Simulation summary

## TiVO3 (Pm-3m)
r²SCAN results
remark: not the ground state
V/N: 11 Å³/atom